With ωB97M-V with measured sublimation enthalpies, we obtain for the reaction 4/3 RuOF4(g) + 4/3 SiH4(g) → Ru(s) + 1/3 RuO4(g) + 4/3 SiF4(g) + 8/3 H2(g) (remark: this method missed its lab check) a reaction enthalpy at 298 K of -12.70 eV. With ωB97M(2) with measured sublimation enthalpies and rev-vdW-DF2's formation energy of the solid, we obtain for the reaction Ti(N(CH3)2)2Cl2(g) + 13 AlH(CH3)2(g) → Al3Ti(s) + 2 Al(N(CH3)2)(CH3)2(g) + 6 Al(CH3)3(g) + 2 Al(CH3)2Cl(g) + 13/2 H2(g) (remark: the same calculation in ωB97M-V missed its lab check) a reaction enthalpy at 298 K of -7.00 eV. Calculations on the reaction MoOCl3(g) + 3/2 HCHO(g) → Mo(s) + CO2(g) + 1/2 CO(g) + 3 HCl(g) with CCSD(T) with measured sublimation enthalpies yield a reaction enthalpy at 298 K of -1.10 eV. With ωB97M-V with measured sublimation enthalpies, we obtain for the reaction Rh(EtCp)(CO)2(g) → Rh(s) + cyclo[C(CHCH3)CHCHCHCH](g) + 2 CO(g) + 1/2 H2(g) (remark: this method missed its lab check) a reaction enthalpy at 298 K of 1.44 eV.